GW (G0W0@r²SCAN) run on SiAsS (P-1) finished: calculated smallest direct band-gap energy Eg,dir = 2.88 eV, renormalisation factor Z at the valence-band maximum = 0.78, quasiparticle weight at the conduction band minimum = 0.79, bandgap calculated with spin–orbit coupling (SOC) = 2.32 eV, calculated minimum vertical band gap in the presence of SOC = 2.88 eV